DFT results

* ordered TiHg0.5Cd0.5 (Fm-3m): PBE (remark: without LO-TO splitting) highest zone-center phonon frequency 197 cm-1